We ran transition-state theory on rev-vdW-DF2//r2SCAN+rVV10 on the etch step *NiCl + *Cl → NiCl2(g) (the Ni is an adatom, and takes Cl from the terrace) on Cl-covered Ni(111) (1.2 Cl atoms per nm² on the terrace) (surface area of 0.83 nm² per cell) (remark: not checked against measurements; a higher saddle may lie on the way; the products lie above the transition state) and found that its log10 k for crossing the barrier at 25 °C (k in s⁻¹) is 10.3, its log10 k for crossing the barrier at 250 °C (k in s⁻¹) is 11.4 and its log10 k for crossing the barrier at 600 °C (k in s⁻¹) is 12.0. When the reaction O-SnBr3* + H2O → O-SnBr2(OH)* + HBr (co-reactant's ligand exchange; following O-H* + SnBr4 → O-SnBr3* + HBr; the grafted Sn is bonded to one O and one OH of the surface) on hydroxylated bixbyite In2O3(111), with 3.4 bridging OH per nm² (1.78 nm² cell) is calculated with transition-state theory on HSE06-D3(BJ)//r2SCAN+rVV10 (remark: r2SCAN+rVV10 missed its lab check on barriers; a higher saddle may lie on the way; a lower path may exist; the barrier may be largely the molecule's release from another site; the products lie above the transition state), the base-10 logarithm of the rate constant (s⁻¹) at 400 °C, with the adsorbed state as the initial state is 3.0. We ran transition-state theory on RPBE//r2SCAN+rVV10 on the etch step (*Si)SiCl3 → *SiCl + SiCl2(g) (SiCl2 leaving; once the site has reacted with 2 Cl2) on Si0.5Ge0.5(100)(2×1) with two Cl per dimer (one on each atom) (Si with initial-state bonds to Cl at 2.05, 2.05 and 2.06 Å and to Si at 2.46 Å, 2.06 Å and 2.46 Å bonds cleaving, in a 1.22 nm² cell) (remark: r2SCAN+rVV10 missed its lab check on barriers; includes the strain of a crowded layer; one random arrangement of the alloy) and found that its log₁₀ k at 25 °C (barrier crossing, k in s⁻¹) is 5.6, its log₁₀ k at 250 °C (barrier crossing, k in s⁻¹) is 8.8 and its log₁₀ k at 600 °C (barrier crossing, k in s⁻¹) is 10.6. We ran transition-state theory on r2SCAN+rVV10 on the etch step (*O)3Si(OH) + HF(g) + HF(g) → (*O)3SiF + HF(g) + H2O(g) (HF replacing OH, with a second HF as the proton's relay) on α-cristobalite SiO2(101) with 4.9 single silanols per nm² (1.63 nm² cell) (remark: this method missed its lab check on barriers; the products lie above the transition state) and found that its base-10 logarithm of the forward rate constant in s⁻¹ at 25 °C, with the adsorbed state as the initial state is -3.1, its base-10 logarithm of the forward rate constant in s⁻¹ at 250 °C, with the adsorbed state as the initial state is 3.2 and its base-10 logarithm of the forward rate constant in s⁻¹ at 600 °C, with the adsorbed state as the initial state is 6.5. When the reaction O-H* + O-GaMe2* → (O)2GaMe* + CH4 (later ligand exchange; following O-H* + GaMe3 → O-GaMe2* + CH4; the grafted Ga is bonded to two O of the surface) on monoclinic HfO2(001) hydroxylated to 7.6 bridging OH/nm² (in-plane supercell area of 1.06 nm²) is calculated with transition-state theory on rev-vdW-DF2//r2SCAN+rVV10 (remark: r2SCAN+rVV10 missed its lab check on barriers; may be largely strain), the log₁₀ k at 100 °C (barrier crossing, k in s⁻¹) is -6.8, the log₁₀ k at 200 °C (barrier crossing, k in s⁻¹) is -2.8, the log₁₀ k at 300 °C (barrier crossing, k in s⁻¹) is -0.2 and the log₁₀ k at 400 °C (barrier crossing, k in s⁻¹) is 1.6. We ran transition-state theory on RPBE//r2SCAN+rVV10 on the reaction AlMe2* → AlMe* + Me* (further dissociation; following AlMe3 → AlMe2* + Me*; the grafted Al is bonded to three Cu of the surface) on bare Cu(111) (0.88 nm² cell) (remark: not checked against measurements) and found that its log10 k (k in s⁻¹) at 100 °C is 1.3, its log10 k (k in s⁻¹) at 200 °C is 3.5, its log10 k (k in s⁻¹) at 300 °C is 5.0 and its log10 k (k in s⁻¹) at 400 °C is 6.0. We ran transition-state theory on r2SCAN+rVV10 on the etch step (*N)2(*NH)SiF + HF(g) → (*N)2SiF2···*NH2 (HF adding across the Si-N back bond (to *NH); biaxially strained by +4%) on β-Si3N4(0001) with a mixed termination of 6.0 NH2 nm⁻² and 6.0 NH nm⁻² (simulation cell of 1.62 nm²) (remark: this method missed its lab check on barriers; a higher saddle may lie on the way) and found that its log10 of the forward rate constant (s⁻¹) at 25 °C, starting from the adsorbed reactant is -9.5, its log10 of the forward rate constant (s⁻¹) at 250 °C, starting from the adsorbed reactant is -0.1 and its log10 of the forward rate constant (s⁻¹) at 600 °C, starting from the adsorbed reactant is 4.9. When the reaction WF5* → WF4* + F* (further dissociation; following WF6 → WF5* + F*; the grafted W is bonded to one Pt of the surface) on bare Pt(111) (1.07 nm² cell) is calculated with transition-state theory on rev-vdW-DF2//r2SCAN+rVV10 (remark: not checked against measurements; its electronic state is in doubt), the log10 k (k in s⁻¹) at 100 °C is -0.1, the log10 k (k in s⁻¹) at 200 °C is 2.5, the log10 k (k in s⁻¹) at 300 °C is 4.1 and the log10 k (k in s⁻¹) at 400 °C is 5.3. When the reaction O-H* + AlMe2(OiPr) → O-AlMe(OiPr)* + CH4 (first ligand exchange) on wurtzite-phase ZnO(0001) ALD starting surface with 5.6 bridging hydroxyls (OH) per nm² (A = 1.08 nm² per surface cell) is calculated with transition-state theory on HSE06-D3(BJ)//r2SCAN+rVV10 (remark: r2SCAN+rVV10 missed its lab check on barriers; the polar slab has an unscreened field), the log k (base 10, s⁻¹) relative to an intermediate as the starting state, T = 100 °C is -1.4, the log k (base 10, s⁻¹) relative to an intermediate as the starting state, T = 200 °C is 1.6, the log k (base 10, s⁻¹) relative to an intermediate as the starting state, T = 300 °C is 3.5 and the log k (base 10, s⁻¹) relative to an intermediate as the starting state, T = 400 °C is 4.9. We ran transition-state theory on RPBE//r2SCAN+rVV10 on the reaction F* + H* → HF(g) (recombinative desorption) at neighbouring atoms of two dimers in one row (Ge-F and Ge-H) on otherwise adsorbate-free Ge(001)-(2×1) (A = 2.56 nm² per surface cell) (remark: r2SCAN+rVV10 missed its lab check on barriers) and found that its log10 k (k in s⁻¹) at 300 °C is 0.6, its log10 k (k in s⁻¹) at 400 °C is 2.5 and its log10 k (k in s⁻¹) at 500 °C is 3.8. When the ligand transfer F* + Hacac → acac* + HF, which hands acac to a top Al atom (originally bonded to 3 N and 3 F) on AlN(0001) with 0.75 ML F (relative to top-layer Al) (surface area of 1.33 nm² per cell) is calculated with transition-state theory on ωB97M-V//r2SCAN+rVV10 (remark: r2SCAN+rVV10 missed its lab check on barriers; a bond has opened before the start, over an unknown barrier; the barrier may be largely the molecule's release from another site; the polar slab has an unscreened field; the products lie above the transition state), the base-10 logarithm of the forward rate constant in s⁻¹ at 150 °C, with the adsorbed state as the initial state is 7.2, the base-10 logarithm of the forward rate constant in s⁻¹ at 250 °C, with the adsorbed state as the initial state is 8.3 and the base-10 logarithm of the forward rate constant in s⁻¹ at 350 °C, with the adsorbed state as the initial state is 9.0. We ran transition-state theory on ωB97M-V//r2SCAN+rVV10 on the reaction H* + H* → H2(g) (recombinative desorption) at two bonded surface atoms (In-H and P-H) on otherwise clean InP(111)A (2×2) (A = 1.80 nm² per surface cell) (remark: r2SCAN+rVV10 missed its lab check on barriers; a higher saddle may lie on the way) and found that its log10 k (k in s⁻¹) at 400 °C is -0.3, its log10 k (k in s⁻¹) at 550 °C is 2.2 and its log10 k (k in s⁻¹) at 700 °C is 3.9.